DFT results

## Sr2Cu [I4/mcm], (101) surface, 7.7 Å film
r2SCAN+SOC results
remark: doubtful: it includes the strain energy of another functional's geometry
surface energy: 0.43 J/m2